GW (G0W0 from HSE06) predicts that Cd2InAl3O8 (R-3m, #166) (in the unit cell of Zn2InAl3O8) has a calculated band gap of 4.82 eV.
DFT-r2SCAN predicts that IrRu3 (P63/mmc) has a volume of 13.7 Å³ per atom.
GW (G0W0 from PBEsol) predicts that Rb2YScSe4 (P2/m, #10) has a calculated band gap of 3.01 eV.
vdW-DF2 predicts that WPd3 (P63/mmc, #194) has a density of states within about 0.2 eV of the Fermi level of 0.840 states/eV per atom.
QSGW gives CsTiO6Cl (P312, #149) a calculated smallest direct gap of 4.866 eV.
HSE06+D3(BJ) predicts that Sr4AgAs (P2/m) (on the lattice of Ba4AgAs) (remark: without LO-TO splitting) has a highest zone-center phonon of 133 cm⁻¹.
DFT-PBEsol gives Al2In2SnO8 (C2/m, #12) a formation energy of -2.18 eV per atom.
DFT (LDA) predicts that AuVS2 (R-3m, #166) has a density of states within about 0.2 eV of the Fermi level of 0.441 states/eV per atom and a mean Fermi velocity of 3.751 10⁵ m/s.
r2SCAN+SOC predicts that Ca2La4Pd3Pt3 (I4/mmm, #139) has a density of states within about 0.4 eV of the Fermi level of 0.527 states/eV per atom.
PET-OMat-S (machine-learned potential) gives Fe2CrCSn (P4/mmm, #123) (-3% uniaxial strain parallel to [001]) a volume of 11.7 Å³ per atom.
vdW-DF-cx predicts that Sn2CuIn (P4/mmm) has a density of states within about 0.2 eV of the Fermi level of 0.417 states/eV per atom.
DFT-PBEsol predicts that CuGeP2 (I-42d, #122) (under biaxial strain of +2% in the (001) plane) has a volume of 18.6 Å³ per atom.